Simulation summary

| Formula | System | Functional | Remark | Electron-impact ionization rate coefficient (Maxwellian electrons, kT = 2 eV) [m³/s] | Electron-impact ionization rate coefficient (Maxwellian electrons, kT = 3 eV) [m³/s] | Electron-impact ionization rate coefficient (Maxwellian electrons, kT = 5 eV) [m³/s] | Electron-impact ionization rate coefficient (Maxwellian electrons, kT = 10 eV) [m³/s] |
|---|---|---|---|---|---|---|---|
| gaseous ZrCl4(C2H4) | name: tetrachloro(ethylene)zirconium | binary-encounter-Bethe (BEB) theory on Hartree-Fock orbitals with an ωB97M-V threshold | not checked against measurements; Hartree-Fock's electronic state may differ from DFT's | 2.6e-16 | 2.8e-15 | 2.3e-14 | 1.3e-13 |